Simulation summary

[rev-vdW-DF2] AlH(CH3) adsorbed on Al-terminated θ-CuAl2(001) precovered with 21.9 Cu per nm², 1.46 nm² cell (remark: the surface itself rearranges; a bond is so stretched that an adsorbate may be little more than its pieces; the layer rearranges into a lower form than its reference; an adsorbed state may be short-lived; the layer has a lower arrangement that the search missed; the layer is metastable): total net Bader charge summed over the adsorbate atoms = 0.66 e, ΔWF on adsorption = -0.01 eV, ω_max of the adsorbate (harmonic) = 3018 1/cm
[r2SCAN+rVV10] SiH2(NMe2)2 adsorbed on α-quartz SiO2(0001) with 9.7 geminal silanols per nm², molecularly adsorbed at 0.70 per nm²: q_ads (Bader, net) = 0.11 e, adsorbate-induced shift of the vacuum level = -0.57 eV
[r2SCAN+rVV10] AlMe2Cl adsorbed on GaN(0001), with three F for every four top Ga atoms, coverage 0.95 per nm², intact (remark: the slab has an unscreened polarization field; at best metastable, as a reacted form is lower in r2SCAN+rVV10; a bond of the surface opens): q_ads (Bader, net) = 0.58 e, adsorbate-induced shift of the vacuum level = -0.53 eV
[r2SCAN+rVV10] H2O(ads) on clean Al(111), molecularly adsorbed at 0.91 per nm² (remark: some Bader basins are ill defined): q_ads (Bader, net) = -0.10 e
[rev-vdW-DF2] cyclo[CH(O)CH2CH2CHCHCH]* on Ru(10-11): total net Bader charge summed over the adsorbate atoms = -0.76 e, work function shift on adsorption at 1 adsorbate per 0.93 nm² = -1.02 eV, ω_max of the adsorbate (harmonic) = 3018 1/cm
[r2SCAN+rVV10] NH3 adsorbed on the clean m-HfO2(-111) surface, molecularly adsorbed at 0.76 per nm²: q_ads (Bader, net) = 0.08 e, adsorbate-induced shift of the vacuum level = -0.60 eV
[r2SCAN+rVV10] Sn(NMe2)4 adsorbed on bare anatase TiO2(101), molecularly adsorbed at 0.52 per nm²: q_ads (Bader, net) = 0.27 e, adsorbate-induced shift of the vacuum level = -0.92 eV
[rev-vdW-DF2] adsorbed CH2NCH on Cu(111): total net Bader charge summed over the adsorbate atoms = -0.49 e, work function shift on adsorption at 1 adsorbate per 0.9 nm² = -0.60 eV, ω_max of the adsorbate (harmonic) = 3121 1/cm
[r2SCAN+rVV10] H2S adsorbed on the clean m-ZrO2(-111) surface, molecularly adsorbed at 0.75 per nm² (remark: at best metastable, as a reacted form is lower in r2SCAN+rVV10): q_ads (Bader, net) = 0.03 e, adsorbate-induced shift of the vacuum level = -0.10 eV
[rev-vdW-DF2] adsorbed Ni(PF3)4 on NiAl(110) (mixed Al/Ni termination, Al(CH3) precoverage 4.9 nm⁻²), periodic surface cell of 1.64 square nanometres: total net Bader charge summed over the adsorbate atoms = -0.12 e, ΔWF on adsorption = 0.08 eV, ω_max of the adsorbate (harmonic) = 896 1/cm
[rev-vdW-DF2] TaCp(CO)3 adsorbed on Si-terminated TaSi2(10-12) (remark: the surface itself rearranges): total net Bader charge summed over the adsorbate atoms = -0.88 e, work function shift on adsorption at 1 adsorbate per 2.04 nm² = -0.56 eV, ω_max of the adsorbate (harmonic) = 3158 1/cm
[r2SCAN+rVV10] SiCl4 on bare wurtzite-structured ZnO(10-10), molecularly adsorbed at 0.75 per nm² (remark: at best metastable, as a reacted form is lower in r2SCAN+rVV10): q_ads (Bader, net) = 0.06 e, adsorbate-induced shift of the vacuum level = -0.53 eV
[rev-vdW-DF2] NH3 on Mo(110) with 1.7 preadsorbed (CH3)3CN per nm², periodic surface cell of 1.75 square nanometres: total net Bader charge summed over the adsorbate atoms = 0.04 e, ΔWF on adsorption = -0.30 eV, ω_max of the adsorbate (harmonic) = 3428 1/cm
[rev-vdW-DF2] CH3CH2CH2CH adsorbed on Si-terminated CoSi2(111): total net Bader charge summed over the adsorbate atoms = -0.80 e, work function shift on adsorption at 1 adsorbate per 1.12 nm² = -0.36 eV, ω_max of the adsorbate (harmonic) = 3010 1/cm
[rev-vdW-DF2] adsorbed CH3C(O)CC(CH)O on Ir(211): total net Bader charge summed over the adsorbate atoms = -0.85 e, work function shift on adsorption at 1 adsorbate per 1.09 nm² = -0.54 eV, ω_max of the adsorbate (harmonic) = 3057 1/cm
[r2SCAN+rVV10] SiH(NMe2)3 adsorbed on Ge(100)-(2×1), with one H on each dimer atom, molecularly adsorbed at 0.78 per nm²: q_ads (Bader, net) = -0.02 e, adsorbate-induced shift of the vacuum level = -0.01 eV
[rev-vdW-DF2] Al(C2H5)3 adsorbed on (111)-oriented, Al/Sc-terminated Al3Sc after predeposition of 16.4 Al atoms per nm², periodic surface cell of 1.16 square nanometres (remark: the surface itself rearranges; an adsorbed state may be short-lived): total net Bader charge summed over the adsorbate atoms = -0.33 e, ΔWF on adsorption = -0.20 eV, ω_max of the adsorbate (harmonic) = 3012 1/cm
[rev-vdW-DF2] ZrI2 adsorbed on Si-terminated ZrSi2(021) (axes c < a < b): total net Bader charge summed over the adsorbate atoms = 0.38 e, work function shift on adsorption at 1 adsorbate per 0.92 nm² = -0.12 eV, ω_max of the adsorbate (harmonic) = 213 1/cm
[r2SCAN+rVV10] 1,3-dimethylimidazol-2-ylidene adsorbed on amorphous Al2O3 with 7.2 OH per nm², molecularly adsorbed at 0.90 per nm² (remark: one small patch, and a learned potential made the glass; the surface is metastable, as it has a lower form): q_ads (Bader, net) = 0.04 e, adsorbate-induced shift of the vacuum level = -1.33 eV
[r2SCAN+rVV10] GaMe3 adsorbed on Si0.5Ge0.5(100)-(2×1), with one Cl on each dimer atom, molecularly adsorbed at 0.82 per nm² (remark: one random arrangement of the alloy; at best metastable, as a reacted form is lower in r2SCAN+rVV10): q_ads (Bader, net) = 0.00 e, adsorbate-induced shift of the vacuum level = 0.12 eV
[r2SCAN+rVV10] aniline adsorbed on a free monolayer of MoS2, with one top S in 16 missing, molecularly adsorbed at 0.72 per nm²: q_ads (Bader, net) = 0.07 e, adsorbate-induced shift of the vacuum level = 0.00 eV
[rev-vdW-DF2] Hf(HN(CH3)2)N adsorbed on Hf/N-terminated HfN(100) (remark: the program warned about an electronic state): total net Bader charge summed over the adsorbate atoms = -0.33 e, work function shift on adsorption at 1 adsorbate per 1.03 nm² = -0.68 eV, ω_max of the adsorbate (harmonic) = 3345 1/cm
[rev-vdW-DF2] surface-bound SiFCH3 on PtSi (011) in the b < a < c axis setting, Si-terminated: total net Bader charge summed over the adsorbate atoms = 0.21 e, work function shift on adsorption at 1 adsorbate per 1.58 nm² = -0.11 eV, ω_max of the adsorbate (harmonic) = 3034 1/cm
[rev-vdW-DF2] Mo(OH)Cl4 adsorbed on the Si-terminated Mo5Si3(110) surface: total net Bader charge summed over the adsorbate atoms = -1.79 e, work function shift on adsorption at 1 adsorbate per 1.01 nm² = 0.33 eV, ω_max of the adsorbate (harmonic) = 3505 1/cm
[rev-vdW-DF2] Si-terminated HfSi(210) (lattice constants b < c < a) with adsorbed SiCl2CH3: total net Bader charge summed over the adsorbate atoms = -0.74 e, work function shift on adsorption at 1 adsorbate per 1.07 nm² = 0.00 eV, ω_max of the adsorbate (harmonic) = 3033 1/cm
[rev-vdW-DF2] single-atom C adsorbate on the Ni(111) facet: total net Bader charge summed over the adsorbate atoms = -0.51 e, work function shift on adsorption at 1 adsorbate per 0.85 nm² = 0.13 eV, ω_max of the adsorbate (harmonic) = 562 1/cm
[rev-vdW-DF2] MoNCl3 adsorbed on Mo/N-terminated β-Mo2N(001): total net Bader charge summed over the adsorbate atoms = -1.42 e, work function shift on adsorption at 1 adsorbate per 1.08 nm² = 0.55 eV, ω_max of the adsorbate (harmonic) = 825 1/cm
[r2SCAN+rVV10] HNMe2 adsorbed on bare hexagonal La2O3(0001), molecularly adsorbed at 0.83 per nm²: q_ads (Bader, net) = 0.02 e, adsorbate-induced shift of the vacuum level = -0.45 eV
[rev-vdW-DF2] CH3N adsorbed on the Si-terminated NbSi2(10-12) surface: total net Bader charge summed over the adsorbate atoms = -1.44 e, work function shift on adsorption at 1 adsorbate per 1.53 nm² = -0.26 eV, ω_max of the adsorbate (harmonic) = 2994 1/cm
[rev-vdW-DF2] SiHCl2 adsorbed on the Si/Ti termination of Ti5Si3(0001) (remark: the program warned about an electronic state; some starts fell apart, so it may be short-lived): total net Bader charge summed over the adsorbate atoms = -0.87 e, work function shift on adsorption at 1 adsorbate per 1.44 nm² = 0.04 eV, ω_max of the adsorbate (harmonic) = 1804 1/cm
[r2SCAN+rVV10] CpH adsorbed on bare Rh(111), molecularly adsorbed at 1.01 per nm²: q_ads (Bader, net) = -0.15 e, adsorbate-induced work-function shift, Δφ = -0.88 eV
[rev-vdW-DF2] star-C4 adsorbed on Si-terminated tetragonal WSi2(112), star-C4: three bare carbon atoms around a fourth (remark: the surface itself rearranges): total net Bader charge summed over the adsorbate atoms = -4.47 e, work function shift on adsorption at 1 adsorbate per 1.24 nm² = 0.00 eV, ω_max of the adsorbate (harmonic) = 1248 1/cm